Computed values

crystal; space group; system; functional; remark; result
rhombohedral KNa₂YCl₆; R3; -; PBEsol; -; enthalpy of formation -2.11 eV/atom
tetragonal strontium molybdate(VI); -; K dopant on a Sr site, 1 out of 8; r2SCAN; -; substitution energy E_sub 5.88 eV
Ru6Pt; C2/m; neutral Pt vacancy, 35-atom cell, Ru-rich; PBEsol; -; formation energy E_f 3.25 eV
tetragonal HfCoSi; I4/mmm; -; PBEsol; without LO-TO splitting; highest Γ-point phonon frequency 421 cm⁻¹
triclinic Y₆NiBr₁₀; P1̄; Se dopant on a Br site (site 4 of 5), 1 out of 20; N12; doubtful: it includes the strain energy of another functional's geometry; substitution energy E_sub 0.86 eV
hexagonal Ti₂GaN (101̄0) surface; P6₃/mmc; film thickness 5.2 Å; PBEsol; -; vacuum work function 4.28 eV
InSbTe3; P2/m; -; LDA; doubtful: it includes the strain energy of another functional's geometry; enthalpy of formation -0.16 eV/atom
tetragonal ZrMnGa₅; P4/mmm; neutral vacancy on the Ga sublattice (12-fold site), simulation box of 28 atoms; HSE06; -; "density of electronic states g(E) within roughly 0.4 eV on either side of the Fermi level 0.326 states/eV per atom; DOS spin polarization near E_F -7.65 %; M_tot per cell 11.49 μB; maximum spin magnetic moment on a single atom 3.449 μB"
monoclinic IrCu (100) surface; C2/m; film thickness 10.7 Å; HSE06; -; vacuum work function 4.95 eV
orthorhombic Sc₄SbTe₃; Cmmm; neutral native Sc interstitial, 32-atom simulation cell, with respect to the elemental phases; PBEsol; -; formation energy E_f 2.78 eV
La4CoNi3O10; P-1; -; HISS; -; calculated E_gap 3.34 eV
orthorhombic ordered Sc₀.₇₅In₀.₂₅N; Cmmm; Ti dopant on a Sc site (site 3 of 3), 1 out of 12; PBEsol; -; substitution energy E_sub 0.74 eV
tetragonal SrMo₂Si₂C; P4/mmm; neutral interstitial H atom, 24-atom simulation cell, with respect to the elemental phases; r2SCAN; -; formation energy E_f 0.32 eV
tetragonal Pt₄AgTe₈; I4̄m2; P dopant on a Te site (4-fold site), 1 out of 16; vdW-DF-C09; -; density of electronic states g(E) within roughly 0.4 eV on either side of the Fermi level 0.378 states/eV per atom
Ge4SeTe3; Cm; P substituting for Se, 1 in 4; SevenNet-0 (machine-learned potential); -; substitution energy E_sub 0.71 eV
tetragonal Pd₅Ag (101) surface; P4/mmm; film thickness 10.7 Å; MS1; -; calculated E_gap 0.00 eV